DFT results

Formula & Space group & System & Theory & Remark & Result \\
\hline
3C-silicon carbide & F$\bar{4}$3m, #216 & substitutional Mo on the Si site (Mo$_\text{Si}$), 3C polytype, charge +1, spin 1/2, about D2d symmetry, nucleus: C with 3 Si at 1.89 to 1.91 Å and 1 Mo at 1.98 Å, 1.98 Å from the atom with the most spin, mean of 4 alike & PBEsol on HSE06 geometries & - & A$_{iso}$(¹³C) -11.3 MHz; ¹³C anisotropic hyperfine parameter b (A∥ = a + 2b) 1.79 MHz; Voronoi spin population of the atom 0.025 electrons \\
AlN(10-10), with one OH on each top Al and one H on each top N & - & band of the bend of NH bonded to three Al (the lower in wavenumber of 2 such; 3 modes per cell) at the reacting site before the step O-H* + MoO2Cl2 → O-MoO2Cl* + HCl, 0.9 nm² cell & r2SCAN+rVV10 & not checked against measurements & infrared band strength per cell for out-of-plane polarisation 4.4 km/mol \\
c-silicon & - & complex formed by an interstitial Li atom and substitutional Zn (Li$_\text{i}$–Zn$_\text{Si}$), charge 0, spin 1/2, about C1 symmetry, nucleus: Si with 3 Si at 2.33 to 2.37 Å, 1 Zn at 2.50 Å and 1 Li at 2.68 Å, with the most spin & r2SCAN on HSE06 geometries & probably depends on the cell's size & Voronoi spin population of the atom 0.146 electrons \\
ligand-elimination step Ni(CH$_2$CHCH$_2$)* + H* → Ni* + CH$_3$CHCH$_2$* on Ni(111) & - & - & harmonic transition-state theory on optB88-vdW//rev-vdW-DF2 & the same calculation in rev-vdW-DF2 missed its lab check on barriers; the saddle is only one stage's, and another may be higher; DFT didn't follow the whole path & log10 of the site-normalized forward rate constant in s⁻¹ at unit coverages, 200 °C 3.4; log10 of the site-normalized forward rate constant in s⁻¹ at unit coverages, 300 °C 4.9; log10 of the site-normalized forward rate constant in s⁻¹ at unit coverages, 400 °C 6.0; log10 of the reverse rate constant in s⁻¹ at 300 °C, per site at unit coverages 9.4 \\
zinc-blende SiGe & F-43m & B on Si's site next to interstitial F, an ordered alloy, charge -1, spin 1/2, about C3v symmetry, nucleus: Si with 4 Ge at 2.36 to 2.40 Å, 2.36 Å from the atom with the most spin, mean of 3 alike & HSE06 & this charge is never the stable one; probably depends on the cell's size & Voronoi spin population of the atom 0.042 electrons; l = 0 projected spin population in the atom's PAW sphere 0.008 electrons; PAW-sphere p spin population of the atom 0.005 electrons; atomic d spin population ρ$_d$ (PAW sphere) 0.003 electrons \\
interstitial H in amorphous In-Zn oxide (In:Zn = 1:5) & - & - & r2SCAN & a learned potential made the glass; not checked against measurements; the RPA puts such levels lower in energy; some of its traps are shallow in r2SCAN, and may ionise in a larger cell & standard deviation over sites of the Fermi level at which charge states +1 and -1 have equal formation energy 0.18 eV; σ[ε(+1/-1)] over sites, any downhill hops included for each charge state 0.22 eV \\
OH/H-terminated GaAs(110) (one OH on each surface Ga, one H on each surface As) & - & band of the Ga-O stretch of OH bonded to Ga (4 modes per cell) at the reacting site before the step O-H* + SiMe3(NMe2) → O-SiMe3* + HNMe2, 1.4 nm² cell & r2SCAN+rVV10 & not checked against measurements & infrared band strength per cell for out-of-plane polarisation 66 km/mol \\
HfF4(-111) & - & ligand transfer F* + SiCl2(CH3)2 → Cl* + SiFCl(CH3)2, which hands Cl to a top Hf atom (originally bonded to 6 F), 1.78 nm² cell & RPBE//r2SCAN+rVV10 & r2SCAN+rVV10 missed its lab check on barriers & reaction barrier with respect to the adsorbed reactant 0.59 eV; transition-state energy vs. reactants at infinite separation 1.41 eV; barrier for the reverse step, starting from the adsorbed products 0.45 eV \\
amorphous In-Ga-Zn oxide (In:Ga:Zn = 3:2:1) & - & O atom (bonded to 1 In, 2 Ga and 1 Zn; 2.78 Å from the defect) at interstitial H (charge -1; as H on metal; nearest metals Ga at 1.7 Å, Ga at 1.9 Å, Ga at 2.8 Å, Ga at 2.9 Å and In at 3.3 Å) & r2SCAN & not checked against measurements; a learned potential made the glass; usually not the lowest form at this charge; without the cell's charged background, about 0.2 eV higher per unit of positive charge; with the core hole its sign may differ & initial-state contribution to the O 1s binding energy shift from the average over O atoms in the defect-free film 0.31 eV; initial-state oxygen 1s core-electron binding energy minus that of the same atom without the defect -0.10 eV \\
gaseous CoCp(NCMe) & - & name: (acetonitrile)(cyclopentadienyl)cobalt & r2SCAN-D4//ωB97X-D3(BJ) & the singlet is spin-contaminated, so the true gap may differ much; a ground state's spin is unsure & relative electronic energy of the singlet (triplet = 0) 0.26 eV \\
wurtzite GaN & P63mc & B on Ga's site next to Be on Ga's site, charge 0, Cs symmetry, local vibrational mode: the 3rd highest of 11 & PBEsol at r2SCAN's lattice & may lie within the host's longitudinal optical band & harmonic wavenumber ν̃ 755 cm^-1 \\
amorphous InGaO_x (In/Ga = 2/1) & - & In atom (bonded to 6 O; 3.35 Å from the defect) at an O vacancy (charge 0; the missing O was bonded to 3 In; nearest metals In at 1.7 Å, In at 2.0 Å, In at 2.2 Å, In at 3.2 Å and In at 3.3 Å) & LAK on r2SCAN geometries & such values missed their lab check, which had only other elements; a learned potential made the glass & C_Q(¹¹⁵In) 215 MHz \\